According to OFR2, InSnBi in Pnma has a theoretical bandgap of 0.00 eV.

According to PBEsol, pyrite-type PdS<sub>2</sub> in Pa-3 (at p = 4 GPa) has a near-Fermi-level density of states (DOS, window half-width ≈ 0.4 eV) of 0.549 states/eV per atom.

At the r2SCAN+D3(BJ) level, N2O in Pnma (+3.38% shear strain between [001] and [100]) shows an average electron effective mass of 1.92 m0.

According to HSE06, Sr2Mg2SiGe in Pmc21 has an absorption edge at α = 10 μm⁻¹ of 1.602 eV, a reflectance at 589 nm of 50.42 %, an optical extinction coefficient at a wavelength of 589 nm of 2.214, a refractive index n (λ = 193 nm) of 0.920 and an optical extinction coefficient at a wavelength of 193 nm of 1.885.

According to MACE-MPA-0 (machine-learned potential), the Y-Zr-Co compound YZr<sub>2</sub>Co<sub>2</sub> in I4/mmm has an arithmetic mean of the Voigt and Reuss shear moduli of 31.31 GPa, a Young's modulus (Voigt–Reuss–Hill average) of 85.48 GPa, a C<sub>11</sub> of 134.4 GPa, a C<sub>12</sub> of 87.67 GPa, a C<sub>13</sub> of 91.64 GPa and a C<sub>33</sub> of 138.5 GPa.

At the LAK level, Ga<sub>7</sub>N<sub>2</sub>P<sub>5</sub> in I-4m2 shows an average electron effective mass of 0.15 m0.

According to PBEsol, B2 PuTe has a ΔE<sub>f</sub> of -1.17 eV atom⁻¹.

At the PBEsol level, GaSe<sub>2</sub> (gallium selenide) in P1 shows an average electron effective mass of 0.15 m0.

According to HSE06, ordered GaP<sub>0.5</sub>Sb<sub>0.5</sub> in Pmc2<sub>1</sub> (in the unit cell of Al<sub>2</sub>PSb) has a theoretical minimum direct band gap of 0.836 eV.

At the MACE-MPA-0 (machine-learned potential) level, Fe<sub>3</sub>Si<sub>2</sub> (iron silicide) in R-3m shows a ΔE<sub>f</sub> of -0.26 eV atom⁻¹.

According to r²SCAN, HfS (hafnium sulfide) in P6<sub>3</sub>/mmc has a crystallographic density D<sub>x</sub> of 10.31 g/cm^3, a mean nearest-neighbour distance of 2.610 angstrom, a unit cell dimension a of 3.332 angstrom, a c of 7.052 angstrom and an average of the 6 shortest interatomic distances from the Hf site of 2.610 angstrom.

According to AM05, HfPdAs (hafnium palladium arsenide) in P-62m has a volume of 16.7 A^3/atom.